| crystal | symmetry | case | functional | remark | result | experiment |
|---|---|---|---|---|---|---|
| BiCuS2 | Pnma, orthorhombic | temperature: 600, bands: hse06, carriers: electrons, doping: 19 | perturbation theory (r2SCAN) | - | electronic permittivity, as AMSET was given it 12.9 | - |
| Bi4Ni2O9 | P21/c | - | r²SCAN | - | energy of formation -1.14 eV per atom | - |
| MnF2 | Pca21, orthorhombic | - | r2SCAN+U | - | energy of formation -2.95 eV per atom | MnF2 (P42/mnm): formation enthalpy = -189 kcal/mol, or -2.73 eV/atom (single crystal, 298 K) |
| Li2ZnSnTe4 | I-4, tetragonal | - | r2SCAN+rVV10 | - | volume 30.9 Å³ per atom | - |
| Mg2BeSiB2C2 | P3m1, trigonal | - | r²SCAN | - | density 2.85 g/cm³; energy above competing phases 104 meV/atom; cohesive energy 5.07 eV/atom; states at Fermi level 0.09 per eV per atom | - |
| FeCoB2 | Pmmn, orthorhombic | - | r²SCAN | - | density 7.19 g/cm³; energy above competing phases 13 meV/atom; cohesive energy 5.71 eV/atom; states at Fermi level 0.39 per eV per atom | - |
| AgZn2AlS4 | Pmn21, orthorhombic | carriers: holes, per-atom: 0.1 | r²SCAN | - | superconducting temperature with 0.1 holes per atom in r2SCAN 1.2 K; superconducting temperature by anisotropic theory with 0.1 holes per atom in r2SCAN 1.4 K; electron-phonon coupling λ with 0.1 holes per atom in r2SCAN 0.51; logarithmic mean energy of the phonons that couple with 0.1 holes per atom in r2SCAN 10.1 meV | - |
| LiCaZn12 | Fm-3c, cubic | spin-orbit: if heavy | phonons alone in r2SCAN, at 300 K | - | phonon-limited resistivity at 300 K in r2SCAN, with any correction for spin-orbit coupling 23.41 μΩ cm; mean free path of electrons at 300 K in r2SCAN, with any correction for spin-orbit coupling 13.7 nm | - |
| Li5SbO5 | C2/m, monoclinic | - | G0W0 with spin-orbit coupling | - | theoretical band gap 6.07 eV | - |
| Cs2ZnSnTe4 | Fddd, orthorhombic | temperature: 300 | Boltzmann equation in r2SCAN+rVV10 | - | mean lattice thermal conductivity in r2SCAN with dispersion forces at 300 K 0.39 W/(m K); lattice thermal conductivity in its worst direction at 300 K by the Boltzmann equation in r2SCAN 0.25 W/(m K); ratio of the best direction's lattice thermal conductivity to the worst's at 300 K by the Boltzmann equation in r2SCAN 2.56; mean width of the phonons, as a share of their frequency, at 300 K by the Boltzmann equation in r2SCAN 4.17 %; share of the lattice thermal conductivity that is tunnelling between modes at 300 K by the Boltzmann equation in r2SCAN 22.62 % | - |
| Sr2LaY2Se4I2 | P-3m1, trigonal | - | r2SCAN+rVV10 | - | least plasma energy over polarisations 0.16 eV; ratio of the second-greatest to the greatest of the three principal plasma energies 1; share of sunlight that a flat surface absorbs 57 %; transmittance of daylight through a film 200 nm thick 6 %; plasmonic quality −ε1/ε2 at 555 nm 0.00; reflectance at 555 nm 9 % | - |
| ordered Hg0.5Cd0.25Zn0.25S | I-42m, tetragonal | temperature: 300 | r2SCAN+rVV10 | - | lattice thermal conductivity in its best direction at 300 K by the Boltzmann equation in r2SCAN 1.25 W/(m K); mean lattice thermal conductivity with one isotope of each element at 300 K by the Boltzmann equation in r2SCAN 1.07 W/(m K); share of the heat-carrying phonons' scattering that is by four-phonon collisions in r2SCAN with dispersion forces at 300 K 39 %; free path beyond which half of the heat is carried at 300 K by the Boltzmann equation in r2SCAN 6.8 nm; lattice thermal conductivity along a at 300 K by the Boltzmann equation in r2SCAN 1.25 W/(m K); lattice thermal conductivity along b at 300 K by the Boltzmann equation in r2SCAN 1.25 W/(m K) | - |
| CsBaSr2 | Fm-3m | start: r²SCAN | G₀W₀@r2SCAN | - | lifetime of electrons at 2 eV by G0W0 2.1 fs; inelastic mean free path of electrons at 2 eV by G0W0 0.7 nm; lifetime of holes at 2 eV by G0W0 1.0 fs; inelastic mean free path of holes at 2 eV by G0W0 0.5 nm; inelastic mean free path of electrons at 5 eV by G0W0 0.2 nm | - |
| ScGaAl2 | P4/mmm, tetragonal | - | r²SCAN | - | net moment 0.00 μB per atom | - |
| Sm5Ir3 | P4/ncc | (221) surface, another cut | r²SCAN | perhaps lowered by a distortion | surface energy 1.13 J/m² | - |
| alpha-Zn3(PO4)2 | - | - | GGA-PBEsol | - | density 3.78 g/cm³; energy above competing phases -24 meV/atom | density = 3.83 g/cm³ (monoclinic) |